DFT results

compound, symmetry, system, experiment, theory, remark, result
Ti₄TaC₄, I4/m, -, -, anisotropic Eliashberg theory in r2SCAN, -, superconducting transition temperature from anisotropic Eliashberg theory with the r2SCAN functional 1.8 K
CsAsCl₄, P2₁/c, temperature: 300, -, Boltzmann equation in r2SCAN, relaxed again into space group Pbcm, mean fractional phonon linewidth ⟨Γ/ω⟩ at T = 300 K from r²SCAN 15.3 %
Ta₃W₂, I4/mmm, (1 0 3) face, -, r2SCAN+rVV10, -, surface energy 3.53 J/m²
ordered Sr₀.₇₅Ca₀.₂₅HfO₃, Pm, -, -, PBE0, -, static εr 28.8
beta-silver gallium oxide, -, -, -, DFT-r2SCAN, -, net spin moment 0.00 μB per atom
TlYTe₂, R3̄m, -, -, "AMSET without the carriers' screening of phonons (r2SCAN's bands fitted to HSE06's, with spin-orbit coupling)", -, "polar optical phonon (POP) fraction of intrinsic electron scattering at 900 K 97 %; AMSET n-type PF_best/PF_worst at 900 K and the optimal doping for the best axis 16.7; maximum n-type power factor along the best axis at 900 K (AMSET) 24.5 μW/(cm K²); σ (AMSET, ne = 10¹⁹ cm⁻³, T = 900 K) 10 S/cm; μe (n = 10¹⁹ cm⁻³, 900 K, AMSET) 6 cm²/Vs"
Ag2ZnGeS4, Pc, -, -, "r2SCAN, of the electrons alone, at long wavelengths", -, optical birefringence 0.054; index of refraction 2.515
CuAu-ordered GaAlAs2, P-4m2, -, -, HSEsol, -, calculated energy gap 1.83 eV
alpha-cobalt metavanadate, -, -, -, "r2SCAN+U, with HSE06's ε∞", -, wavenumber of the highest vibrational mode at the Brillouin zone center with TO–LO splitting 987 cm^-1
zirconium tungstate, C2/c, -, ZrW2O8 (P213): density 5.08 g/cm³, DFT-r2SCAN, -, mass per unit volume 6.84 g/cm³; energy above the lowest-energy combination of other phases 30 meV per atom; cohesive energy 6.70 eV atom⁻¹
Sc4Pt3Ag, R-3m, -, -, "Eliashberg theory (on r2SCAN's linear response, with PBEsol's spin-orbit correction)", -, "r2SCAN electronic specific heat coefficient γ, including any spin-orbit correction 15.90 mJ/(mol K²); anisotropic Eliashberg Tc (r2SCAN, with any spin-orbit correction) 1.7 K; λ 0.656; isotropic Eliashberg Tc (r2SCAN, SOC-corrected where applicable) 1.4 K; spread of the SC gap Δ(k) over the FS (r2SCAN, incl. any SOC correction) 73 %; clean-limit London penetration depth (r2SCAN, with any spin-orbit correction) 65 nm"
TbS, Fm-3m, -, -, DFT-r2SCAN, -, reflectance difference between polarizations at 633 nm 0 points; CIELAB a* − b* -31.8
CsV3O6(SeO3)2, P63, -, -, r2SCAN+U, -, mass per unit volume 4.09 g/cm³; energy above the lowest-energy combination of other phases -25 meV per atom
K₂Sn₂S₃, I2₁3, -, -, r2SCAN+rVV10, -, net spin moment 0.00 μB per atom
arsenic pentasulfide, Fdd2, -, -, "HSE06, on the structure from r2SCAN", -, high-frequency dielectric constant (HSE06) 4.48
VFe₁₄Al, Cmmm, (0 1 0) face, -, DFT-r2SCAN, -, surface energy 2.49 J/m²
ordered ZnTe₀.₈Se₀.₂, P3m1, -, -, DD-r2SCANH with spin-orbit coupling, -, calculated energy gap 1.45 eV
α-alumina, -, -, "static permittivity 9 (corundum, 298 K, at 60 Hz)", PBE0, -, static εr 10.0
Y₃IrGa₃, Cmcm, "wavelength: 633, thickness: 10", -, DFT-r2SCAN, -, yellowness (b*) 8; metric chroma (C*) 8; solar absorptance αs (flat surface) 46 %; visible light transmission (VLT) at 10 nm film thickness 34 %; width of the photon-energy range with indefinite permittivity 0.00 eV; reflectance difference between polarizations at 633 nm 8 points
Cu6Zn2Ge, P-1, -, -, anisotropic Eliashberg theory in r2SCAN, -, superconducting transition temperature from anisotropic Eliashberg theory with the r2SCAN functional 0.0 K
La2W2O9, P-1, -, -, r2SCANh, -, net spin moment 0.00 μB per atom
Al₄Se₃, Pnnm, -, -, DFT-HSE06, -, calculated energy gap 0.66 eV
Mn5Co6Ga, Cmmm, -, -, DFT-r2SCAN, -, net spin moment 1.67 μB per atom
RbPd₅Sb₃, Cmcm, -, -, DFT-r2SCAN, -, G 28 GPa; Young's modulus 76 GPa